DFT results

Q: What does DFT-r2SCAN give for the (001) surface of ZnMn3Al8O16 in P-4m2 (remark: on (001), next to Al and O)?
A: The r²SCAN barrier height Eb for dissociative chemisorption of gaseous H₂ is 0.81 eV and the r2SCAN transition-state energy for H₂ dissociation is 0.81 eV.

Task: estimate the DFT-r2SCAN result for a (0001) slab of fully lithiated graphite (LiC₆) (remark: on (0001), next to C and Li).
Answer: r²SCAN barrier height Eb for dissociative chemisorption of gaseous H₂ 0.46 eV, dissociation barrier of adsorbed H₂ (r2SCAN) 0.52 eV, r2SCAN transition-state energy for H₂ dissociation 0.46 eV and r²SCAN co-adsorption energy of adjacent H₂ fragments -0.84 eV